First-principles data

crystal  space group  method  result  experimental value
MnFeAgGe  F-43m  DFT (PBEsol)  crystal density 8.860 g cm⁻³; avg. NN distance r<sub>NN</sub> 2.608 Å; a 6.022 Å; average distance from the Fe site to its 8 nearest neighbors 2.608 Å  -
HfTiVTe<sub>6</sub>  P3m1  PBE+D3(BJ)  crystal density 7.516 g cm⁻³; avg. NN distance r<sub>NN</sub> 2.768 Å; a 3.731 Å; cell length c 19.11 Å; average distance from the Ti site to its 6 nearest neighbors 2.753 Å  -
K<sub>3</sub>BaSe<sub>2</sub>Cl  P4/mmm  DFT (PBEsol)  crystal density 2.801 g cm⁻³; avg. NN distance r<sub>NN</sub> 3.175 Å; a 6.478 Å; cell length c 6.329 Å; average distance from the Cl site to its 6 nearest neighbors 3.214 Å  -
rock-salt mercury selenide  -  DFT (PBEsol)  crystal density 10.13 g cm⁻³; avg. NN distance r<sub>NN</sub> 2.841 Å; a 5.681 Å; min. NN distance for Hg 2.841 Å  HgSe (sphalerite, F-43m): density 8.239 g/cm³ (298 K, X-ray density)
InGa<sub>2</sub>Sb<sub>2</sub>As  P3m1  DFT (PBEsol)  crystal density 5.567 g cm⁻³; avg. NN distance r<sub>NN</sub> 2.587 Å; a 4.309 Å; cell length c 10.62 Å; average distance from the Sb site to its 4 nearest neighbors 2.697 Å  -
indium monosulfide (InS)  P6<sub>3</sub>mc  DFT (PBEsol)  crystal density 4.531 g cm⁻³; avg. NN distance r<sub>NN</sub> 2.624 Å; a 3.910 Å; cell length c 8.132 Å; min. NN distance for In 2.624 Å  InS (Pnnm): density 5.18 g/cm³
Mg<sub>2</sub>ZrO<sub>4</sub>  Fd-3m  DFT (PBE)  crystal density 4.105 g cm⁻³; avg. NN distance r<sub>NN</sub> 2.026 Å; a 8.705 Å; average distance from the Zr site to its 4 nearest neighbors 1.990 Å  -
Lu<sub>2</sub>Si<sub>3</sub>N<sub>4</sub>O<sub>3</sub>  P-42<sub>1</sub>m  DFT (PBE)  crystal density 6.354 g cm⁻³; avg. NN distance r<sub>NN</sub> 1.794 Å; a 7.586 Å; cell length c 4.889 Å; average distance from the Lu site to its 9 nearest neighbors 2.535 Å  -